When a surface O atom (bonded to Si, and to C of the adsorbate; 1.8 Å below the adsorbate-free surface's top heavy atom) beside reacted CoCp(CO)2 (inserted into a surface Si-O bond) on dried amorphous SiO2, with strained, exposed Si and 1.4 free OH per nm² (coverage 0.69 per nm²) is calculated with r2SCAN ΔSCF on r2SCAN+rVV10 geometries (remark: its lab check passed, but had no case like this; one small patch, and a learned potential made the glass; the surface is metastable, as it has a lower form; other products may be lower), the core-level O 1s binding energy (from the vacuum level of the adsorbate-free surface, calibrated to one measured line) is 538.22 eV, the core-level O 1s binding-energy shift (relative to the substrate's own line) is 0.06 eV, the initial-state part of the O 1s shift (relative to the substrate's own line) is 0.69 eV and the final-state (screening) part of the O 1s shift (relative to the substrate's own line) is -0.63 eV.